DFT results

Task: estimate the r2SCAN+D4 result for Al3Ga5C2O8 (P1) (remark: doubtful: it includes the strain energy of another functional's geometry).
Answer: E_mix (ref. Al4CO4 and Ga4CO4, both Cmc21) -2.952 meV per atom

Q: What does HISS give for AlGa3CO4 (Cc) (remark: doubtful: it includes the strain energy of another functional's geometry)?
A: The E_mix (ref. Al4CO4 and Ga4CO4, both Cmc21) is 3.252 meV per atom.

Q: What does HISS give for Al7GaC2O8 (Cm) (remark: doubtful: it includes the strain energy of another functional's geometry)?
A: The E_mix (ref. Al4CO4 and Ga4CO4, both Cmc21) is 0.597 meV per atom.